DFT results

[DFT-PBEsol] CoCu2 [P-6m2], (11-20) surface, 7.4 Å film: net spin moment = 0.55 Bohr magnetons per atom
[DFT (r2SCAN)] Ru₂B₃ [No. 194], oxygen replacing boron (6-fold site), site fraction 1/24: lattice parameter along the a axis = 2.912 Å, lattice parameter c = 12.79 Å, average of the 6 shortest interatomic distances from the doping site = 2.210 Å, relative variation of the volume per atom = 0.447 %
[SOGGA11] TiSn₂PtSe₈ [No. 10]: N(E) within ~0.4 eV of E_F = 0.275 states/eV per atom
[hybrid DFT (HSE06)] CaBi₂TiO₆ [No. 146], antimony replacing bismuth (3-fold site), site fraction 1/6: lattice parameter along the a axis = 5.798 Å, lattice parameter c = 14.79 Å, average of the 3 shortest interatomic distances from the doping site = 2.041 Å, relative variation of the volume per atom = 1.389 %
[DFT (r2SCAN)] Li₂LaYTe₄ [No. 10]: lattice parameter along the a axis = 7.549 Å, length of lattice vector b = 4.457 Å, lattice parameter c = 7.726 Å
[optB88-vdW] IrAgGe₂ [No. 31] (remark: doubtful: it includes the strain energy of another functional's geometry): ΔE_f = 0.09 eV/atom
[DFT (r2SCAN)] TaCuAl₆ [No. 123], neutral aluminum monovacancy (next to 8 Al and 4 Cu), supercell size: 32 atoms: mean outward displacement of first-shell atoms from the defect site = -0.023 Å, displacement d_max of the most displaced host atom = 0.083 Å
[DFT-PBEsol] TiIr2In [P4/mmm], (110) surface, 4.2 Å film: surface energy γ = 2.02 J m⁻²
[EV93] CdI2-type HfSe₂, molybdenum replacing hafnium, site fraction 1/9 (remark: doubtful: the moment doesn't fit the electron count, so bands are partly filled on this k-mesh): net spin magnetisation per cell = 0.507 Bohr magnetons, highest spin moment of any atom = 0.509 Bohr magnetons
[hybrid DFT (HSE06)] Ti3MoC3 [Cmcm], (001) surface, 6.4 Å film: N(E) within ~0.2 eV of E_F = 0.273 states/eV per atom
[PET-OMat-S (machine-learned potential)] Ca₂Ni₄ZnP₃ [No. 115], neutral phosphorus on the nickel site (site 1 of 3), 30-atom supercell, referenced to the pure elements: E_form = 1.78 eV
[hybrid DFT (HSE06)] RuIr₈ (110) [No. 139], film thickness 17.2 Å: work function φ = 5.68 eV
[rVV10] VPdTe₄ [No. 8]: cell volume per atom = 26.6 Å^3/atom
[DFT-PBEsol] Cu₂InAlTe₄ (100) [No. 82], film thickness 12.2 Å: EA = 3.81 eV
[DFT (r2SCAN)] Nb₇Mo (100) [No. 139], film thickness 9.2 Å: work function φ = 4.51 eV
[DFT-PBEsol] MgAu₂AgAl₂ (101̄0) [No. 164], film thickness 3.9 Å: surface energy γ = 1.27 J m⁻²
[DFT (r2SCAN)] RuCu₂Al₆ [No. 164] (remark: doubtful): N(E) within ~0.2 eV of E_F = 0.365 states/eV per atom
[hybrid DFT (HSE06)] CaAg2TeSe4 [Imma], (110) surface, 14.1 Å film: work function φ = 5.00 eV
[DFT (r2SCAN)] FeCo₃Ni₂ [No. 2]: net spin moment = 1.63 Bohr magnetons per atom
[DFT (r2SCAN)] WSi₇C₈ [No. 6]: lattice parameter along the a axis = 5.423 Å, length of lattice vector b = 3.068 Å, lattice parameter c = 10.31 Å
[hybrid DFT (HSE06)] CoNi₄Si₁₀ [No. 87]: N(E) within ~0.4 eV of E_F = 0.148 states/eV per atom
[r²SCAN-L] Sc₄C₂SbP [No. 187], tin replacing antimony, site fraction 1/4: N(E) within ~0.4 eV of E_F = 0.228 states/eV per atom
[LDA+U] TiSiO₄ [No. 216], neutral interstitial hydrogen atom, supercell size: 24 atoms: net spin magnetisation per cell = 1 Bohr magnetons, highest spin moment of any atom = 0.925 Bohr magnetons
[DFT-PBEsol] TiAu₄ (100) [No. 87], film thickness 9.7 Å: surface energy γ = 1.89 J m⁻²